Computed values

Within r²SCAN, Sr2CuGa3Al4 [P-4m2] is found to have a N(E_F) of 0.28 per eV per atom.
Within r2SCAN+rVV10, Ba2InSnTe5 [Cmc21] is found to have a N(E_F) of 0.30 per eV per atom.
ordered W0.4Mo0.6 [#139] was studied in r²SCAN, where its N(E_F) equals 0.50 per eV per atom.
Within r2SCAN+rVV10, Pu2LiBr6 [#162] is found to have a N(E_F) of 0.80 per eV per atom.
MgCuSi [C2/m] was studied in r²SCAN, where its N(E_F) equals 0.23 per eV per atom.
Ga2FeY8 [#12] was studied in r²SCAN, where its N(E_F) equals 0.83 per eV per atom.
Within r2SCAN+rVV10, BaPdSb [P63/mmc] is found to have a N(E_F) of 0.70 per eV per atom.
Hf3RuAl3Si2 [P-62m] was studied in r²SCAN, where its N(E_F) equals 0.55 per eV per atom.
Within r2SCAN+rVV10, La6CP2Se3 [#12] is found to have a N(E_F) of 0.35 per eV per atom.
Within r²SCAN, Rh6SiB2 [#71] is found to have a N(E_F) of 0.84 per eV per atom.
AuNi2Ti [#59] was studied in r²SCAN, where its N(E_F) equals 0.56 per eV per atom.
AuNi4Y2Ge3 [#115] was studied in r²SCAN, where its N(E_F) equals 0.65 per eV per atom.